[r²SCAN] polar Pca2₁ Hf0.5Zr0.5O2 containing Er on 6.25% of cation sites together with compensating O-site vacancies on 1.56% of O sites, Hf15Zr15Er2O63 SQS (one configuration), (001) film, in-plane strain +2% biaxial, single domain, long axis labelled 1, polarization axis labelled 3 with its sense taken from the fluorite parent (remark: not checked against measurements): piezoelectric coefficient e33 = -1.91 C/m2, piezoelectric coefficient e31 = -3.10 C/m2, piezoelectric coefficient e32 = -1.95 C/m2, piezoelectric coefficient e15 = -0.59 C/m2, piezoelectric coefficient e24 = 0.42 C/m2
[GGA-PBEsol] wurtzite Al0.75Sc0.25N with As on 2.08% of the anion sites, stress-free, one quasi-random Al36Sc12N47As cell, single domain (remark: not checked against measurements): piezoelectric coefficient e33 = 2.27 C/m2, piezoelectric coefficient e31 = -0.70 C/m2, piezoelectric coefficient e15 = -0.27 C/m2, effective piezoelectric stress coefficient e31,f of a clamped film = -1.92 C/m2
[r2SCAN+rVV10] polar orthorhombic (Pca21) ZrO2 with Sc on 12.5% of the cation sites and compensating vacancies on 3.12% of the O sites, stress-free, one quasi-random Zr28Sc4O62 cell, single domain, axis 1 the long one and 3 along the polarization as counted from fluorite (remark: not checked against measurements; the polar phase is strongly distorted; functionals disagree widely): piezoelectric coefficient e33 = -0.03 C/m2
[DFT-LDA] polar orthorhombic (Pca21) ZrO2 with Ga on 12.5% of the cation sites and Ta on 12.5% of the cation sites, stress-free, one quasi-random Zr24Ga4Ta4O64 cell, single domain, axis 1 the long one and 3 along the polarization as counted from fluorite (remark: not checked against measurements; linear only in small strains; functionals disagree widely): piezoelectric coefficient e33 = -2.13 C/m2
[r²SCAN] Mg-substituted wurtzite ZnO (50% cation-site substitution), (0001) film, +3% biaxial strain, one Zn24Mg24O48 SQS, single-domain (remark: not checked against measurements): piezoelectric coefficient e33 = 2.39 C/m2, piezoelectric coefficient e31 = -0.57 C/m2, piezoelectric coefficient e15 = -0.30 C/m2, effective piezoelectric stress coefficient e31,f of a clamped film = -3.24 C/m2
[r²SCAN] wurtzite Al0.75Sc0.25N with substitutional Be (4.17% of cations) and substitutional O (4.17% of anions), stress-free, Al34Sc12Be2N46O2 SQS supercell, one configuration, monodomain (remark: not checked against measurements): piezoelectric coefficient e33 = 2.22 C/m2, piezoelectric coefficient e31 = -0.65 C/m2, piezoelectric coefficient e15 = -0.24 C/m2, effective piezoelectric stress coefficient e31,f of a clamped film = -1.79 C/m2
[r²SCAN] polar Pca2₁ ZrO2 containing Sb on 12.5% of cation sites together with compensating O-site vacancies on 3.12% of O sites, no applied stress, random alloy modelled by one Zr28Sb4O62 SQS, single-domain, axis convention: 1 the longest axis, 3 parallel to P on the fluorite-referenced branch (remark: not checked against measurements; functionals disagree widely): piezoelectric coefficient e33 = -6.41 C/m2
[r²SCAN] wurtzite AlN with Ca on 25% of the cation sites and Si on 25% of the cation sites, stress-free, one quasi-random Al24Ca12Si12N48 cell, single domain (remark: not checked against measurements; functionals disagree widely): piezoelectric coefficient e33 = 0.70 C/m2
[GGA-PBEsol] wurtzite Zn0.67Mg0.33O with Sr on 4.17% of the cation sites, stress-free, one quasi-random Zn30Mg16Sr2O48 cell, single domain (remark: not checked against measurements): piezoelectric coefficient e33 = 1.45 C/m2, piezoelectric coefficient e31 = -0.62 C/m2, piezoelectric coefficient e15 = -0.46 C/m2, effective piezoelectric stress coefficient e31,f of a clamped film = -1.46 C/m2
[GGA-PBEsol] cation–anion codoped Pca2₁ HfO2 (Ta on 6.25% of cation sites, N on 3.12% of anion sites), no applied stress, random alloy modelled by one Hf30Ta2O62N2 SQS, single-domain, axis convention: 1 the longest axis, 3 parallel to P on the fluorite-referenced branch (remark: not checked against measurements): piezoelectric coefficient e33 = -1.28 C/m2, piezoelectric coefficient e31 = -1.75 C/m2, piezoelectric coefficient e32 = -1.50 C/m2, piezoelectric coefficient e15 = -0.30 C/m2, piezoelectric coefficient e24 = 0.73 C/m2
[HSE] Hf0.5Zr0.5O2 (Pca2₁), no applied stress, random alloy modelled by one Hf16Zr16O64 SQS, single-domain, axis convention: 1 the longest axis, 3 parallel to P on the fluorite-referenced branch (remark: not checked against measurements): piezoelectric coefficient e33 = -1.35 C/m2, piezoelectric coefficient e31 = -1.92 C/m2, piezoelectric coefficient e32 = -1.59 C/m2, piezoelectric coefficient e15 = -0.31 C/m2, piezoelectric coefficient e24 = 0.59 C/m2
[HSE] Ca/Ge co-substituted wurtzite AlN with cation-site fractions of 12.5% Ca and 12.5% Ge, stress-free, Al36Ca6Ge6N48 SQS supercell, one configuration, monodomain (remark: not checked against measurements): piezoelectric coefficient e33 = 1.33 C/m2, piezoelectric coefficient e31 = -0.53 C/m2, piezoelectric coefficient e15 = -0.35 C/m2, effective piezoelectric stress coefficient e31,f of a clamped film = -0.98 C/m2
[r²SCAN] Hf0.5Zr0.5O2 in the polar orthorhombic Pca2_1 structure with Al replacing 12.5% and Ti replacing 6.25% of the cations, charge-balanced by vacancies on 3.12% of the O sites, no applied stress, random alloy modelled by one Hf13Zr13Al4Ti2O62 SQS, single-domain, axis convention: 1 the longest axis, 3 parallel to P on the fluorite-referenced branch (remark: not checked against measurements; the polar phase is strongly distorted; a more distorted form of the stress-free polar phase is lower): piezoelectric coefficient e33 = -2.13 C/m2, piezoelectric coefficient e31 = -2.39 C/m2, piezoelectric coefficient e32 = -1.35 C/m2, piezoelectric coefficient e15 = -0.39 C/m2, piezoelectric coefficient e24 = 0.23 C/m2
[GGA-PBEsol] Sc-substituted wurtzite AlN (16.7% cation-site substitution), stress-free, Al40Sc8N48 SQS supercell, one configuration, monodomain: piezoelectric coefficient e33 = 2.08 C/m2, piezoelectric coefficient e31 = -0.72 C/m2, piezoelectric coefficient e15 = -0.30 C/m2, effective piezoelectric stress coefficient e31,f of a clamped film = -1.70 C/m2
[r²SCAN] polar Pca2₁ Hf0.5Zr0.5O2 containing Gd on 6.25% of cation sites together with compensating O-site vacancies on 1.56% of O sites, Hf15Zr15Gd2O63 SQS (one configuration), (001) film, in-plane strain 0% biaxial, single domain, long axis labelled 1, polarization axis labelled 3 with its sense taken from the fluorite parent (remark: not checked against measurements): piezoelectric coefficient e33 = -1.33 C/m2, piezoelectric coefficient e31 = -1.61 C/m2, piezoelectric coefficient e32 = -1.60 C/m2, piezoelectric coefficient e15 = -0.26 C/m2, piezoelectric coefficient e24 = 0.64 C/m2
[DFT-LDA] wurtzite Al0.67Sc0.33N with La on 8.33% of the cation sites, (0001) film at -3% biaxial strain, one quasi-random Al28Sc16La4N48 cell, single domain (remark: not checked against measurements): piezoelectric coefficient e33 = 1.98 C/m2, piezoelectric coefficient e31 = -0.70 C/m2, piezoelectric coefficient e15 = -0.76 C/m2, effective piezoelectric stress coefficient e31,f of a clamped film = -1.70 C/m2